Calculated properties

r2SCAN+rVV10 run on a free-standing (110) film of 6 cation layers cut from tetragonal (P42/nmc) Hf0.5Zr0.5O2, indexed on a 3.6 × 3.6 × 5.2 Å cell, Hf and Zr in alternate planes, with 1 × (O replaced by 2 F) on each face per 26 Å² cell (remark: not checked against measurements; it may have no barrier to the lower form; only metastable) finished: mean metal–ligand bond distance ⟨d⟩ in metal layer 1 numbered from the termination with the higher vacuum level = 2.095 angstrom, mean metal–ligand bond distance ⟨d⟩ in metal layer 2 numbered from the termination with the higher vacuum level = 2.166 angstrom, mean metal–ligand bond distance ⟨d⟩ in metal layer 3 numbered from the termination with the higher vacuum level = 2.148 angstrom, mean metal–ligand bond distance ⟨d⟩ in metal layer 4 numbered from the termination with the higher vacuum level = 2.151 angstrom, mean metal–ligand bond distance ⟨d⟩ in metal layer 5 numbered from the termination with the higher vacuum level = 2.168 angstrom, mean metal–ligand bond distance ⟨d⟩ in metal layer 6 numbered from the termination with the higher vacuum level = 2.099 angstrom
r2SCAN+rVV10 run on free-standing HfO2(111) (rhombohedral R3 parent phase, thickness of 5 cation layers), indexed on a 5.1 × 5.1 × 5.1 Å cell, at +1.5% biaxial strain, bare, faces named by its polarization as cut (remark: not checked against measurements; the film left that phase as it relaxed, and what it became depends on the search) finished: average bond length d_avg in cation layer 1 counted from the face on the positive side of the polarization = 2.111 angstrom, average bond length d_avg in cation layer 2 counted from the face on the positive side of the polarization = 2.125 angstrom, average bond length d_avg in cation layer 3 counted from the face on the positive side of the polarization = 2.127 angstrom, average bond length d_avg in cation layer 4 counted from the face on the positive side of the polarization = 2.128 angstrom, average bond length d_avg in cation layer 5 counted from the face on the positive side of the polarization = 2.112 angstrom
r2SCAN+rVV10 run on a free-standing (101) film of 8 cation layers cut from polar orthorhombic (Pca21) ZrO2, polar axis c, with 3 H2O taken up on each face per 37 Å² cell (remark: not checked against measurements; it may have no barrier to the lower form; only metastable) finished: average bond length d_avg in cation layer 1 counted from the face on the positive side of the polarization = 2.148 angstrom, average bond length d_avg in cation layer 2 counted from the face on the positive side of the polarization = 2.137 angstrom, average bond length d_avg in cation layer 3 counted from the face on the positive side of the polarization = 2.145 angstrom, average bond length d_avg in cation layer 4 counted from the face on the positive side of the polarization = 2.136 angstrom, average bond length d_avg in cation layer 5 counted from the face on the positive side of the polarization = 2.142 angstrom, average bond length d_avg in cation layer 6 counted from the face on the positive side of the polarization = 2.134 angstrom